clean Ru(0001) surface, reaction HfCl4 → HfCl3* + Cl* at a full inhibitor layer of p-toluidine (bound by toluidine → C7H8N* + ½ H2; 1.9 per nm²), 1.57 nm² surface unit cell by r2SCAN+rVV10 (remark: not checked against measurements; the inhibitors move aside, over an unknown barrier) => reaction energy from the separated reactants to the adsorbed products -1.29 eV